DFT results

B2NP (space group P-4m2) was studied in PBEsol, where its m_e* equals 0.26 m₀.
Within PBEsol, a freestanding sheet of Sn3ZnO4 (under an in-plane biaxial strain of +4.5%) (remark: doubtful) is found to have a CBM depth below vacuum of 2.82 eV.